Computed values

r²SCAN run on In3Ga4Sb4As3 in #160, +3.6% biaxial strain in the (0001) plane, other dimensions held finished: E_strain = 26.72 meV per atom, average in-plane stress (σxx + σyy)/2 (tensile > 0) = 3.799 GPa
rev-vdW-DF2 run on AuCl3 in P21/c, +1% biaxial strain in the (001) plane finished: E_strain = 0.058 meV per atom, average in-plane stress (σxx + σyy)/2 (tensile > 0) = 0.121 GPa
PET-OMat-S (machine-learned potential) run on MnIrPt6 in I4/mmm, +2.4% biaxial strain in the (001) plane finished: E_strain = 11.88 meV per atom, average in-plane stress (σxx + σyy)/2 (tensile > 0) = 5.087 GPa
r²SCAN run on magnesium cadmium mercury selenide MgCdHg2Se4 in #121, +3% biaxial strain in the (110) plane finished: E_strain = 11.89 meV per atom, average in-plane stress (σxx + σyy)/2 (tensile > 0) = 2.271 GPa